(110)-oriented Ca2ZnGa6 surface (C2/m, monoclinic), 10.1 Å film by HSE06 (remark: doubtful: the cells may differ in a second way, such as a distortion that only some of them made, so their differences needn't come from the stated change) → workfunction 3.22 eV
Zr6CO2, thin (10-10)-oriented layer, about 15 Å thick (on the ordered crystal's own axes), with N for the outermost O by r2SCAN → workfunction 3.07 eV